Simulation summary

* orthorhombic Zr₃AlGe₂Si₃ [Cmcm], (023)-oriented surface: DFT-r2SCAN work function 4.52 eV
* FeRhPt4 [P2/m], (001) surface: DFT-r2SCAN work function 5.15 eV